La2RhZn3 (space group Pmm2) was studied in r²SCAN, where its Im ε_inter at ħω = 3 eV equals 9.4 and its Im ε_inter at ħω = 5 eV equals 6.0.